Crystal & Symmetry & Case & Method & Remark & Result \\
\hline
diamond cubic Si & Fd-3m & Zn on Si's site, charge -2, no free-carrier scattering, 1e20 defects/cm³ & PBEsol (partly with r²SCAN force constants) + T-matrix and Boltzmann transport & the same calculation in r2SCAN missed its lab check on dopants that give free carriers & mean phonon-defect scattering rate (1 THz) 0.15 ns⁻¹; mean phonon-defect scattering rate (1.5 THz) 1.1 ns⁻¹; mean phonon-defect scattering rate (2 THz) 7.8 ns⁻¹; mean phonon-defect scattering rate (3 THz) 130 ns⁻¹; mean phonon-defect scattering rate (4 THz) 98 ns⁻¹; mean phonon-defect scattering rate (6 THz) 81 ns⁻¹ \\
β-SiC & - & Zn$_{\mathrm{C}}$, 1×10²⁰ cm⁻³ defects in the +4 charge state, Zn displaced on relaxation into an interstitial–vacancy-like pair, without phonon–carrier scattering & HSE06 (partly with r²SCAN force constants) + T-matrix and Boltzmann transport & the same calculation in r2SCAN missed its lab check on dopants that give free carriers; the defect's scattering is probably a little low; from a small supercell, whose images affect the defect strongly & mean phonon-defect scattering rate (2 THz) 1.2 ns⁻¹; mean phonon-defect scattering rate (3 THz) 66 ns⁻¹; mean phonon-defect scattering rate (4 THz) 170 ns⁻¹; mean phonon-defect scattering rate (6 THz) 110 ns⁻¹; mean phonon-defect scattering rate (8 THz) 190 ns⁻¹; mean phonon-defect scattering rate (12 THz) 140 ns⁻¹ \\
α-Al2O3 & R-3c & Fe on Al's site, neutral, 5 unpaired electrons, 1e20 defects/cm³ & PBEsol (partly with r²SCAN force constants) + T-matrix and Boltzmann transport & the same calculation in r2SCAN missed its lab check; leaves out scattering by the defect's spin or reorientation & mean phonon-defect scattering rate (2 THz) 0.19 ns⁻¹; mean phonon-defect scattering rate (3 THz) 1.4 ns⁻¹; mean phonon-defect scattering rate (4 THz) 8.1 ns⁻¹; mean phonon-defect scattering rate (6 THz) 160 ns⁻¹; mean phonon-defect scattering rate (8 THz) 84 ns⁻¹; mean phonon-defect scattering rate (12 THz) 65 ns⁻¹ \\
wurtzite BeO & - & C$_{\mathrm{Be}}$, q = +2, n$_{def}$ = 1 × 10²⁰ cm⁻³, no scattering by free carriers & PBEsol (partly with r²SCAN force constants) + T-matrix and Boltzmann transport & the same calculation in r2SCAN missed its lab check on dopants that give free carriers; the defect's scattering is probably a little low & mean phonon-defect scattering rate (3 THz) 0.22 ns⁻¹; mean phonon-defect scattering rate (4 THz) 0.83 ns⁻¹; mean phonon-defect scattering rate (6 THz) 6.9 ns⁻¹; mean phonon-defect scattering rate (8 THz) 38 ns⁻¹; mean phonon-defect scattering rate (12 THz) 160 ns⁻¹; mean phonon-defect scattering rate (16 THz) 220 ns⁻¹ \\
ZnInGaO$_4$ & R3m, no. 160 & Be$_{\mathrm{Zn}}$, ordered structure, neutral charge state, defect concentration 1×10²⁰ cm⁻³ & PBEsol (partly with r²SCAN force constants) + T-matrix and Boltzmann transport & the same calculation in r2SCAN missed its lab check; the real, disordered material conducts heat much less well & mean phonon-defect scattering rate (0.5 THz) 0.020 ns⁻¹; mean phonon-defect scattering rate (1 THz) 0.24 ns⁻¹; mean phonon-defect scattering rate (1.5 THz) 1.1 ns⁻¹; mean phonon-defect scattering rate (2 THz) 2.7 ns⁻¹; mean phonon-defect scattering rate (3 THz) 34 ns⁻¹; mean phonon-defect scattering rate (4 THz) 49 ns⁻¹ \\
cubic AlAs & - & Cu$_{\mathrm{Al}}$, q = -2, n$_{def}$ = 1 × 10²⁰ cm⁻³, no scattering by free carriers & HSE06 (partly with r²SCAN force constants) + T-matrix and Boltzmann transport & the same calculation in r2SCAN missed its lab check on dopants that give free carriers; the defect's scattering is probably a little low & mean phonon-defect scattering rate (0.5 THz) 0.012 ns⁻¹; mean phonon-defect scattering rate (1 THz) 0.27 ns⁻¹; mean phonon-defect scattering rate (1.5 THz) 3.0 ns⁻¹; mean phonon-defect scattering rate (2 THz) 70 ns⁻¹; mean phonon-defect scattering rate (3 THz) 64 ns⁻¹; mean phonon-defect scattering rate (4 THz) 63 ns⁻¹ \\
β-Ga2O3 & C2/m & H on O's site, threefold (two tetrahedral Ga neighbors) O site, charge +1, no free-carrier scattering, 1e20 defects/cm³ & HSE06 (partly with r²SCAN force constants) + T-matrix and Boltzmann transport & the same calculation in r2SCAN missed its lab check on dopants that give free carriers; the defect's scattering is probably a little low & mean phonon-defect scattering rate (1.5 THz) 0.93 ns⁻¹; mean phonon-defect scattering rate (2 THz) 3.1 ns⁻¹; mean phonon-defect scattering rate (3 THz) 32 ns⁻¹; mean phonon-defect scattering rate (4 THz) 48 ns⁻¹; mean phonon-defect scattering rate (6 THz) 50 ns⁻¹ \\
AlSb & F$\bar{4}$3m, no. 216 & In$_{\mathrm{Al}}$, charge q = 0, n$_{def}$ = 1×10²⁰ cm⁻³ & PBEsol (partly with r²SCAN force constants) + T-matrix and Boltzmann transport & the same calculation in r2SCAN missed its lab check & mean phonon-defect scattering rate (0.5 THz) 0.058 ns⁻¹; mean phonon-defect scattering rate (1 THz) 3.2 ns⁻¹; mean phonon-defect scattering rate (1.5 THz) 71 ns⁻¹; mean phonon-defect scattering rate (2 THz) 27 ns⁻¹; mean phonon-defect scattering rate (3 THz) 7.0 ns⁻¹ \\